Computed values

According to PET-MAD-S 1.6 (machine-learned potential), Cd2Pb2STe3 (space group P3m1) has a mean atomic volume of 38.0 A^3/atom.
At the r²SCAN level, Mg2AuAg (space group Fm-3m) shows a mean atomic volume of 17.6 A^3/atom.